Simulation summary

1. Al3Ni2 (space group P-3m1), diffusion of interstitial carbon, at the highest saddle for diffusion in three dimensions, C next to 2 Ni and 3 Al: r²SCAN minimum C-Ni distance 1.77 Å, minimum C-Al distance 1.94 Å, distance from C to the nearest ideal Ni lattice site 1.32 Å, C hop length 1.22 Å
2. Ni3Al (space group Pm-3m), C trapped at a vacancy of Ni, C next to 5 Ni: r²SCAN (remark: run without spin, though r2SCAN would give the crystal moments) minimum C-Ni distance 1.82 Å, distance from C to the nearest ideal Ni lattice site (vacant) 1.67 Å